Calculated properties

[DFT (PBEsol)] amorphous SiO2 with 4.1 OH/nm², band of the symmetric N-C stretch of CH3 bonded to N (one mode per cell) at the reacting site before the step O-H* + O-SiMe2(NMe2)* → (O)2SiMe2* + HNMe2 (earlier: SiMe2(NMe2)2 binds at O-H and loses NMe2 as HNMe2), cell area 1.5 nm² (remark: not checked against measurements; one small patch, and a learned potential made the glass): infrared intensity (per cell, field normal to the surface) = 0.1 km/mol
[DFT (PBEsol)] β-Si3N4(0001) with 6.0 NH2/nm² and 6.0 NH/nm², band of the rock of NH2 bonded to Si (mixed with the bend of CH bonded to two C and Ru; 2 modes per cell) at the reacting site after the step N-H* + Ru(EtCp)(dmpd) → N-Ru(EtCp)* + Hdmpd (dmpd = 2,4-dimethylpentadienyl), cell area 1.5 nm² (remark: not checked against measurements; the product may have lower forms): infrared intensity (per cell, field normal to the surface) = 30 km/mol